Computed values

| Crystal | Symmetry | Case | expt. | Theory | Result |
|---|---|---|---|---|---|
| YbIr4B | P6/mmm | - | - | r2SCAN | density 17.23 g/cm3; energy above the convex hull of competing phases 96 meV per atom; crystal binding energy relative to isolated atoms 6.55 eV/atom; electronic DOS g(EF) 1.28 per eV per atom |
| NiTe2 | Pa-3 | - | NiTe2 (melonite, P-3m1): density = 7.73 g/cm³ (natural mineral, composition may vary towards NiTe) | r2SCAN | density 7.70 g/cm3; energy above the convex hull of competing phases 63 meV per atom; crystal binding energy relative to isolated atoms 3.23 eV/atom; electronic DOS g(EF) 0.16 per eV per atom |
| Co₂Cs₂O₅ | Cmc2₁, #36 | - | - | r2SCAN+U | density 4.38 g/cm3; energy above the convex hull of competing phases 87 meV per atom |
| Pt3Si | Pnma | - | density = 17.19 g/cm³ (β, CFe3 type) | r2SCAN | density 17.16 g/cm3; energy above the convex hull of competing phases 72 meV per atom; crystal binding energy relative to isolated atoms 5.96 eV/atom; electronic DOS g(EF) 0.23 per eV per atom |
| Na₃OS₃V | Cmc2₁, #36 | - | - | r2SCAN | density 2.29 g/cm3; energy above the convex hull of competing phases -26 meV per atom; crystal binding energy relative to isolated atoms 4.02 eV/atom |
| GeHLaNi | Cc, #9 | - | - | PBE | density 6.84 g/cm3; energy above the convex hull of competing phases 27 meV per atom; crystal binding energy relative to isolated atoms 4.39 eV/atom; electronic DOS g(EF) 0.74 per eV per atom |
| WBeB | P-6m2 | no spin | - | PBE | density 12.06 g/cm3; crystal binding energy relative to isolated atoms 6.41 eV/atom; electronic DOS g(EF) 0.26 per eV per atom |
| F₇SnY | P2₁/m, #11 | - | - | PBE | density 4.02 g/cm3; energy above the convex hull of competing phases -77 meV per atom; crystal binding energy relative to isolated atoms 4.93 eV/atom |
| Ta3Mo3BP2 | P-62m | - | - | r2SCAN | density 11.88 g/cm3; energy above the convex hull of competing phases -6 meV per atom; crystal binding energy relative to isolated atoms 6.65 eV/atom; electronic DOS g(EF) 0.17 per eV per atom |
| Au₃RbTe₂ | P3̄m1, #164 | - | - | r2SCAN+rVV10 | density 8.07 g/cm3; energy above the convex hull of competing phases 60 meV per atom; crystal binding energy relative to isolated atoms 3.22 eV/atom |
| Na3SeS2 | P-62m | - | - | r2SCAN+rVV10 | density 2.54 g/cm3; energy above the convex hull of competing phases 18 meV per atom; crystal binding energy relative to isolated atoms 3.03 eV/atom |
| Ac₂CsCuSe₄ | Cmcm, #63 | - | - | r2SCAN+rVV10 | density 6.24 g/cm3; energy above the convex hull of competing phases 10 meV per atom; crystal binding energy relative to isolated atoms 4.75 eV/atom |
| B₂W | Pmmn, #59 | - | B2W (hexagonal): density = 12.75 g/cm³ | PBE | density 11.84 g/cm3; energy above the convex hull of competing phases 10 meV per atom; crystal binding energy relative to isolated atoms 7.32 eV/atom; electronic DOS g(EF) 0.15 per eV per atom |
| PtSnY | P6̄2m, #189 | - | - | r2SCAN | density 10.32 g/cm3; crystal binding energy relative to isolated atoms 5.35 eV/atom; electronic DOS g(EF) 0.381 per eV per atom |
| cubic BaO₃Sn | - | - | density = 7.23 g/cm³ (cubic perovskite, calculated from measured lattice constant) | PBE | density 6.93 g/cm3; energy above the convex hull of competing phases -7 meV per atom; crystal binding energy relative to isolated atoms 5.05 eV/atom |
| Ba₄Fe₂O₇ | C2/m, #12 | - | - | r2SCAN+U | density 5.98 g/cm3; energy above the convex hull of competing phases 9 meV per atom |
| KN₂Nb | I4̄2d, #122 | - | - | PBE | density 3.54 g/cm3; energy above the convex hull of competing phases -175 meV per atom; crystal binding energy relative to isolated atoms 5.42 eV/atom |
| Cl₃H₃O₂ | Cm, #8 | - | - | r2SCAN+D4 | density 1.68 g/cm3 |
| Os2BeSi | Fm-3m | - | - | PBE | density 14.47 g/cm3; energy above the convex hull of competing phases 0 meV per atom; crystal binding energy relative to isolated atoms 6.55 eV/atom; electronic DOS g(EF) 0.54 per eV per atom |
| F₅Ni₂ | C2/c, #15 | - | - | r2SCAN+U | density 4.52 g/cm3; energy above the convex hull of competing phases 69 meV per atom |
| Ba₅Ca | P6₃/mmc, #194 | - | - | r2SCAN | density 3.16 g/cm3; crystal binding energy relative to isolated atoms 2.04 eV/atom; electronic DOS g(EF) 0.76 per eV per atom |
| Cs₃Mn₂O₆ | R3m, #160 | - | - | r2SCAN+U | density 4.55 g/cm3 |
| CsFe₂KO₄ | I4̄, #82 | - | - | r2SCAN | density 4.21 g/cm3; energy above the convex hull of competing phases 10 meV per atom; crystal binding energy relative to isolated atoms 4.55 eV/atom |
| Cl₆Cs₂CuIn | P4/mmm, #123 | - | - | r2SCAN+rVV10 | density 4.14 g/cm3; energy above the convex hull of competing phases 44 meV per atom; crystal binding energy relative to isolated atoms 3.31 eV/atom |